DFT results

formula & symmetry & system & expt. & theory & remark & result \\
\hline
Ti2PtNiAl2 & P-6m2 & - & - & PBEsol & - & bulk modulus 160 GPa \\
SnGe & Pmna & -1% uniaxial strain along [010] & - & r2SCAN & - & density of states within about 0.2 eV of the Fermi energy 0.069 states/eV per atom; energy difference ΔE with respect to the unstrained lattice 0.806 meV per atom; uniaxial stress σ (positive in tension) -0.946 GPa \\
GaInTe$_{2}$ & No. 8 & - & - & GAM & doubtful: it relaxed to a cell whose proportions differ from the given one's by over 8% & computed E$_{g}$ 0.91 eV \\
NbB$_{4}$ & No. 71 & using the CrB$_{4}$ cell parameters & - & HSE06 & - & density of states within about 0.2 eV of the Fermi energy 0.201 states/eV per atom \\
Ga7As2Sb5 & R3m & - & - & r2SCAN & - & computed E$_{g}$ 0.00 eV \\
rutile ruthenium oxide & - & -0.75% isotropic strain within the (001) plane & unstrained RuO2 (rutile, P42/mnm): highest zone-centre phonon = 716 cm⁻¹ (single crystal, B2g, highest of Raman-active modes only, Raman scattering) & PET-OMat-S (machine-learned potential) & without LO-TO splitting & maximum zone-center phonon frequency (no LO-TO splitting) 693 1/cm \\
Zn$_{3}$CaO$_{4}$ & No. 115 & - & - & r2SCAN & - & V/N 13.1 Å³ per atom \\
Ta$_{2}$AlLuO$_{8}$ & No. 44 & using the ScAlTa$_{2}$O$_{8}$ cell parameters & - & HSE06 & - & computed lowest direct band-gap energy E$_{dir}$ 4.479 eV \\
CaLaSi$_{4}$ & No. 164 & using the SrCaSi$_{4}$ cell parameters & - & LDA & - & density of states within about 0.2 eV of the Fermi energy 0.354 states/eV per atom \\
HfRuRh2B & P4/mmm & - & - & OFR2 & - & V/N 13.6 Å³ per atom \\
Pt$_{4}$Ir & No. 87 & uniaxially strained by -2% along [110] & - & r2SCAN & without LO-TO splitting & maximum zone-center phonon frequency (no LO-TO splitting) 183 1/cm \\
CuIn & No. 194 & - & - & r2SCAN-L & - & density of states within about 0.2 eV of the Fermi energy 0.447 states/eV per atom; mean Fermi speed 10.24 10⁵ m/s \\
In$_{2}$Sb$_{2}$S$_{3}$Se$_{3}$ & No. 160 & -1% isotropic strain within the (0001) plane & - & r2SCAN+D3(BJ) & - & computed lowest direct band-gap energy E$_{dir}$ 1.229 eV \\
Cd$_{2}$MgO$_{3}$ & No. 9 & - & - & r2SCAN & - & V/N 14.6 Å³ per atom \\
ZrPdAl & P63/mmc & - & - & PBEsol & - & formation enthalpy -0.69 eV/atom \\
TlGa₃Al₂N₆ & P3m1, #156 & - & - & HISS & - & V/N 11.7 Å³ per atom \\